CdZn4O5 in I-4, (100) surface, 7.3 Å film by r²SCAN => electron affinity 4.86 eV
NiBiO4 in I41md, (110) surface, 4.7 Å film by HSE06 => electron affinity 6.28 eV